tetragonal TiPtAuCu intermetallic (space group #119), (100) slab, 5.8 Å film by PBEsol → calculated bandgap 0.00 eV
Ba2Y2O5 (space group C2/m), (010) surface, 6.4 Å film by PBEsol → ionization potential (IP) 3.41 eV
monoclinic InGa7P6Sb2 (space group #6), germanium replacing antimony (next to 3 Ga and 1 In), 1 in 4 by PBEsol (remark: doubtful) → substitution energy E_sub 0.20 eV
tetragonal Fe4Pd4Ni intermetallic (space group #139) by PBEsol (remark: without LO-TO splitting) → maximum zone-center phonon frequency (no LO-TO splitting) 245 cm⁻¹